| formula | space group | method | formation energy from the elements [eV per atom] |
|---|---|---|---|
| cubic BaPbO3 | Pm-3m | GGA-PBEsol | -1.71 |